Simulation summary

Calculations on a Se dopant on an As site (Se_As) in monoclinic ordered In0.5Al0.5P0.75As0.25 in Pm (1 of 4 replaced) with PBE (remark: doubtful: it includes the strain energy of another functional's geometry) yield a substitutional energy of 0.0 eV.

Calculations on Sc substituting for Al in AlN in F-43m (1 in 27) with LDA (remark: doubtful: it includes the strain energy of another functional's geometry) yield a substitutional energy of 0.3 eV.

With PBEsol, we obtain for Ga substituting for Si in LaCuSi in P63/mmc (1 in 8) a substitutional energy of 0.7 eV.

Calculations on an O dopant on a N site (O_N) (next to 3 In and 3 Sc) in trigonal InSc2N3 in P-3m1 (1 of 12 replaced) with r2SCAN (remark: doubtful: it includes the strain energy of another functional's geometry) yield a substitutional energy of -2.4 eV.

With MACE-MPA-0 (machine-learned potential), we obtain for a Sc dopant on a Mo site (Sc_Mo) in tetragonal Al5CoMoTi in P4/mmm (1 of 4 replaced) a substitutional energy of -0.6 eV.

Calculations on Ti substituting for Hf in HfOs2 in P63/mmc (1 in 12) with PW91 (remark: doubtful: it includes the strain energy of another functional's geometry) yield a substitutional energy of 0.6 eV.

With SCAN, we obtain for a Se dopant on a Br site (Se_Br) in hexagonal Sn2RbAsBr2 in P-6m2 (1 of 8 replaced) (remark: doubtful: it includes the strain energy of another functional's geometry) a substitutional energy of 1.0 eV.

With PBEsol, we obtain for an Ag dopant on a Mg site (Ag_Mg) in cubic Laves phase LaMg2 (1 of 16 replaced) a substitutional energy of -0.3 eV.